[RPBE] Mo at the Σ11 (113)[1-10] symmetric tilt grain boundary in fcc Rh, 1.19 solute atoms per nm² (remark: the same calculation in r2SCAN missed its lab check; the solute's site lies off the boundary plane): segregation energy at the most stable site, relative to the most stable site in bulk Rh (negative = bound) = -0.01 eV
[PBEsol] Ta diffusion along the coincidence interface of Rh(111) with Si-terminated 3C-SiC(111), domain-matched at 4:3 surface unit cells, 30° twist, SiC carrying strains of 0.7% and 0.7% (remark: the same calculation in r2SCAN missed its lab check; an idealized interface): E_seg relative to the most stable bulk Rh site (negative = bound) = -0.12 eV